Formula	Space group	Case	Theory	Remark	Result
AlSc₂LaO₆	R32	-	MACE-MPA-0 (machine-learned potential)	without LO-TO splitting	highest optical phonon frequency at Γ 669 1/cm
Fe20Zn2AlC6	Fm-3m	-	DFT (PBE)	-	average volume per atom 10 Å³ per atom
Zr2VS4Se2	-	sheet	DFT (PBE)	-	average distance from each atom to its closest neighbor 2.497 Å; separation of the outermost nuclei along the surface normal 3.151 Å; unit-cell edge length a 3.613 Å; unit cell dimension b 18.61 Å; average of the 6 shortest interatomic distances from the Zr site 2.614 Å
GeInSbSe₄	I-4m2	-	DFT (PBEsol)	-	formation energy from the elements -0.2 eV atom⁻¹